Task: estimate the r²SCAN+rVV10 result for a rearranged surface-fluorinated m-HfO2(-111) slab bearing F, with a further 2 F substituted for each of 1.5 O atoms per nm² (lateral cell area of 1.31 nm²) (remark: a rebuilt layer, which a real surface needn't reach).
Answer: valence-band maximum (VBM) of the upper half-slab on the absolute vacuum scale -10.17 eV and conduction band minimum of the slab's upper half relative to vacuum -4.63 eV

Q: What does r²SCAN molecular dynamics give for a recoiling Si atom in Si3N4 (β-Si3N4 lattice, 182 atoms, T = 0 K, primary knock-on atom with 4 bonds to N, launched along [-0.23 -0.31 0.54 1] at 41° to the vector to a bonded neighbour, aimed to miss the N atom 3.8 Å ahead by 0.8 Å)?
A: The max. KE of any other atom (E_PKA = 11.9 eV) is 1.7 eV, the max. KE of any other atom (E_PKA = 14.3 eV) is 2.0 eV, the max. KE of any other atom (E_PKA = 17.2 eV) is 2.3 eV, the max. KE of any other atom (E_PKA = 20.6 eV) is 3.0 eV, the max. KE of any other atom (E_PKA = 24.8 eV) is 3.6 eV and the max. KE of any other atom (E_PKA = 29.7 eV) is 4.1 eV.

Task: estimate the ωB97X-D3(BJ) result for gaseous [(LiBr)2]⁺ (doublet, cation of: lithium bromide dimer).
Answer: Hirshfeld (stockholder) charge of each Li atom 0.57 e, Hirshfeld (stockholder) charge of each Br atom -0.07 e, per-atom Li Hirshfeld spin population 0.01 and per-atom Br Hirshfeld spin population 0.49

Task: estimate the LAK on r²SCAN geometries result for an O atom (bonded to 2 Ga and 2 Zn at 1.87 to 2.28 Å) in amorphous In-Ga-Zn oxide (In:Ga:Zn = 2:3:1) (defect-free, quenched sample 1) (remark: such values missed their lab check; a learned potential made the glass).
Answer: ¹⁷O quadrupole coupling constant (C_Q) 3.55 MHz

Q: What does r²SCAN+rVV10 give for antipolar orthorhombic (Pbca) HfO2 with Ti on 6.25% of the cation sites (clamped to the polar phase's (001) plane at -3% biaxial strain, in its own lowest orientation, one quasi-random Hf30Ti2O64 cell) (remark: not checked against measurements)?
A: The pseudocubic short-axis length is 4.849 Å, the intermediate pseudocubic lattice parameter is 5.065 Å and the long-axis lattice parameter of the pseudocubic cell is 5.243 Å.

Task: estimate the ωB97M-V/SMD//B3LYP-D4 with no outer waters result for the aqueous [Ni(C2H7NO)(H2O)4]²⁺ ion (octahedral, triplet, ligand bound by 1 alcohol OH and 1 amine N, protonated at coordinated alcohol O; ligand, in any protonation state: ethanolamine).
Answer: Wiberg bond index (WBI) for Ni–N(amine) 0.25, Wiberg bond order from Ni to the ligand's alcohol OH 0.16, minimum Ni–water Wiberg bond order 0.15 and WBI_max(Ni–OH₂) 0.16

Q: What does r²SCAN give for As on Si's site next to F on O's site in α-quartz SiO2 (P3221) (charge 0, C1 symmetry, atom: the defect's F, with 1 Si as neighbours)?
A: The ω_E (stiffest axis, all other atoms clamped) is 732 cm^-1, the ν̃_E (intermediate-stiffness axis, all other atoms fixed) is 241 cm^-1 and the lowest vibrational wavenumber from the single-atom partial Hessian (all other atoms frozen) is 224 cm^-1.

Q: What does PBE0-D3(BJ)/SMD//B3LYP-D4 give for H2SO4-assisted hydrolysis of the Si–N bond in the silicon nitride cluster model SiF3-NHSiH3 in aqueous solution (1 M pre-complexed etchant, +3 explicit H2O, associative route) (remark: this method missed its lab check; in ωB97M-V/SMD it lies below a neighboring minimum, so is no barrier from that side)?
A: The G(TS4) − G(separated reactants) at 25 °C (TS4 involving 2 H transfers) is -11.1 kJ/mol.